| compound | case | theory | remark | result |
|---|---|---|---|---|
| Bi-doped Si (Fd-3m, 2.3×10²⁰ cm⁻³, 0.463 at.% substitutional Bi) | non-SOC calculation, ordered array of neutral impurities, host at its undoped r2SCAN lattice constants | LAK on r2SCAN geometries | not checked against measurements | scattering potential of the dopant for conduction electrons (product of cell volume and r.m.s. matrix element, wave vector change 0.39 Å⁻¹, 0.00 eV from the band edge) 95 eV Å³ |
| InAs (space group F-43m) doped with 5.6×10²⁰ cm⁻³ S occupying 3.12% of the As sublattice | neutral dopant repeated periodically, cell clamped at the dopant-free r2SCAN+rVV10 lattice, SO coupling ignored | HSE06 on r2SCAN geometries | not checked against measurements | scattering potential of the dopant for conduction electrons (product of cell volume and r.m.s. matrix element, wave vector change 0.90 Å⁻¹, 1.27 eV from the band edge) 98 eV Å³ |
| crystalline GaAs (F-43m) containing 6.25 Se_As impurities per hundred As sites (1.4×10²¹ cm⁻³) | non-SOC calculation, ordered array of neutral impurities, host at its undoped r2SCAN lattice constants | LAK on r2SCAN geometries | not checked against measurements | scattering potential of the dopant for conduction electrons (product of cell volume and r.m.s. matrix element, wave vector change 1.11 Å⁻¹, 0.41 eV from the band edge) 41 eV Å³ |
| InP (space group F-43m) doped with 6.1×10²⁰ cm⁻³ Se occupying 3.12% of the P sublattice | neutral dopant repeated periodically, cell clamped at the dopant-free r2SCAN+rVV10 lattice, SO coupling ignored | DFT (r2SCAN) | not checked against measurements | scattering potential of the dopant for conduction electrons (product of cell volume and r.m.s. matrix element, wave vector change 0.93 Å⁻¹, 0.90 eV from the band edge) 52 eV Å³ |
| ZnO (P63mc) with Zr on 2.78% of the Zn sites (1.2×10²¹ cm⁻³) | periodic array of neutral dopants, at the undoped r2SCAN lattice, no spin-orbit coupling | TASK on r2SCAN geometries | not checked against measurements | scattering potential of the dopant for conduction electrons (product of cell volume and r.m.s. matrix element, wave vector change 0.60 Å⁻¹, 1.05 eV from the band edge) 29 eV Å³ |
| ZnO (space group P63mc) with 1.39% Si occupancy of the Zn sites (5.9×10²⁰ Si atoms per cm³) | non-SOC calculation, ordered array of neutral impurities, host at its undoped r2SCAN lattice constants | DFT (r2SCAN) | not checked against measurements | scattering potential of the dopant for conduction electrons (product of cell volume and r.m.s. matrix element, wave vector change 0.40 Å⁻¹, 0.54 eV from the band edge) 95 eV Å³ |
| crystalline InP (F-43m) containing 6.25 Te_P impurities per hundred P sites (1.2×10²¹ cm⁻³) | neutral dopant repeated periodically, cell clamped at the dopant-free r2SCAN+rVV10 lattice, SO coupling ignored | HSE06 on r2SCAN geometries | not checked against measurements | scattering potential of the dopant for conduction electrons (product of cell volume and r.m.s. matrix element, wave vector change 1.07 Å⁻¹, 0.81 eV from the band edge) 14 eV Å³ |
| InGaZnO4 (R3m) with Ge on 25% of the Ga sites (3.1×10²¹ cm⁻³) | crystal with Ga and Zn in separate layers, periodic array of neutral dopants, at the undoped r2SCAN lattice, no spin-orbit coupling | HSE06 on r2SCAN geometries | not checked against measurements | scattering potential of the dopant for conduction electrons (product of cell volume and r.m.s. matrix element, wave vector change 1.12 Å⁻¹, 2.69 eV from the band edge) 65 eV Å³ |
| In2O3 (Ia-3) doped with yttrium to 9.5×10²⁰ cm⁻³ (3.12% of the indium sites) | ordered array of neutral impurities, 6 nearest-neighbor O, pure host's r2SCAN lattice, local symmetry 2, spin-orbit coupling neglected | TASK on r2SCAN geometries | not checked against measurements; another form is close in energy, and other methods may prefer it | scattering potential of the dopant for conduction electrons (product of cell volume and r.m.s. matrix element, wave vector change 0.62 Å⁻¹, 1.21 eV from the band edge) 60 eV Å³ |
| β-Ga2O3 (C2/m) with Mo on 4.17% of the Ga sites (1.6×10²¹ cm⁻³) | periodic array of neutral dopants, site beside 6 O, at the undoped r2SCAN lattice, no spin-orbit coupling | DFT (r2SCAN) | not checked against measurements | scattering potential of the dopant for conduction electrons (product of cell volume and r.m.s. matrix element, wave vector change 0.67 Å⁻¹, 1.21 eV from the band edge) 47 eV Å³ |
| rhombohedral InGaZnO4 (R3m) with Mg substituting for 25% of the Zn (3.1×10²¹ dopants per cm³) | periodically doped crystal, Ga and Zn segregated by layer, neutral dopants, cell held at the pristine r2SCAN size and shape, no spin-orbit interaction | TASK on r2SCAN geometries | not checked against measurements | scattering potential of the dopant for conduction electrons (product of cell volume and r.m.s. matrix element, wave vector change 1.12 Å⁻¹, 2.69 eV from the band edge) 13 eV Å³ |
| ZnO (P63mc) with Cd on 2.78% of the Zn sites (1.2×10²¹ cm⁻³) | periodic array of neutral dopants, at the undoped r2SCAN lattice, no spin-orbit coupling | TASK on r2SCAN geometries | not checked against measurements | scattering potential of the dopant for conduction electrons (product of cell volume and r.m.s. matrix element, wave vector change 0.60 Å⁻¹, 1.05 eV from the band edge) 51 eV Å³ |
| 4H-SiC (P63mc) at a substitutional P doping level of 7.6×10²⁰/cm³ (1.56% of Si lattice sites) | ordered array of neutral impurities on quasi-cubic (k) sites, 4 nearest-neighbor C, pure host's r2SCAN lattice, local symmetry 3m, spin-orbit coupling neglected | HSE06 on r2SCAN geometries | not checked against measurements; another form is close in energy, and other methods may prefer it | scattering potential of the dopant for conduction electrons (product of cell volume and r.m.s. matrix element, wave vector change 1.18 Å⁻¹, 0.00 eV from the band edge) 22 eV Å³ |
| Te-substituted Si3Ge (P-4m2, 2.08% of Si atoms replaced, dopant density 7.5×10²⁰ cm⁻³) | ordered alloy, periodic array of neutral dopants, site beside 2 Si and 2 Ge, at the undoped r2SCAN lattice, site symmetry mm2, no spin-orbit coupling | DFT (r2SCAN) | not checked against measurements; another form is close in energy, and other methods may prefer it | scattering potential of the dopant for conduction electrons (product of cell volume and r.m.s. matrix element, wave vector change 0.57 Å⁻¹, 0.21 eV from the band edge) 21 eV Å³ |
| P-4m2 phase of Si3Ge in which carbon substitutes for 12.5% of the germanium atoms (1.5×10²¹ dopants per cm³) | ordered alloy, periodically repeated neutral dopants, lattice constants fixed at the undoped r2SCAN values, no SOC | TASK on r2SCAN geometries | not checked against measurements | scattering potential of the dopant for conduction electrons (product of cell volume and r.m.s. matrix element, wave vector change 1.14 Å⁻¹, 0.20 eV from the band edge) 10 eV Å³ |
| GaN (space group P63mc) with 2.08% Se occupancy of the N sites (9.2×10²⁰ Se atoms per cm³) | non-SOC calculation, ordered array of neutral impurities, host at its undoped r2SCAN lattice constants | TASK on r2SCAN geometries | not checked against measurements | scattering potential of the dopant for conduction electrons (product of cell volume and r.m.s. matrix element, wave vector change 0.61 Å⁻¹, 1.21 eV from the band edge) 65 eV Å³ |